Calculated properties

crystal	symmetry	system	functional	remark	total spin moment m$_{s}$ of the cell [μ_B]	largest single-site spin moment (m$_{max}$) [μ_B]
CsKSiH6	F-43m	neutral K interstitial, 72-atom cell	DFT (LDA)	doubtful	0.277	0.005